Simulation summary

With PET-OMAD-S (machine-learned potential), we obtain for ordered CdSiP1.5As0.5 (C2, #5) an energy of formation of -0.2 eV/atom.